[r2SCAN-D4//PBE0-D3(BJ)] gas-phase reaction Ti(OMe)4(NH2Me) → Ti(OMe)4 + MeNH2 (remark: not checked against measurements): BDE at 298 K = 56.3 kJ/mol
[CCSD(T)//PBE0-D3(BJ)] gas-phase reaction WF2Cl4 → WF2Cl3 + Cl: BDE at 298 K = 225.9 kJ/mol
[PBE0-D3(BJ)] gas-phase reaction SnHI3 → SnHI2 + I: BDE at 298 K = 237.8 kJ/mol, ΔS(298 K, 1 bar) for the reaction = 147 J/(mol K)
[ωB97M(2)//PBE0-D3(BJ)] gas-phase reaction TaF(OH)4 → TaF(OH)3 + OH (remark: not checked against measurements): BDE at 298 K = 487.4 kJ/mol
[PBE0-D3(BJ)] gas-phase reaction ZrMe4 → ZrMe3 + Me (remark: not checked against measurements): BDE at 298 K = 304.8 kJ/mol, ΔS(298 K, 1 bar) for the reaction = 156 J/(mol K)
[ωB97M-V//PBE0-D3(BJ)] gas-phase reaction Zn(CF3)Cl → Zn(CF3) + Cl: BDE at 298 K = 440.7 kJ/mol, reaction free energy at 298 K and 1 bar = 400 kJ/mol, reaction free energy at 500 K and 1 bar = 371 kJ/mol, reaction free energy at 700 K and 1 bar = 342 kJ/mol
[ωB97M(2)//PBE0-D3(BJ)] gas-phase reaction LaCl3(NHMe2) → LaCl3 + HNMe2 (remark: not checked against measurements): BDE at 298 K = 139.6 kJ/mol
[ωB97M(2)//PBE0-D3(BJ)] gas-phase reaction NiCl2(PMe3)2 → NiCl2(PMe3) + PMe3 (remark: this method missed its lab check; far from the other functionals; a ground state's spin is unsure): BDE at 298 K = 220.6 kJ/mol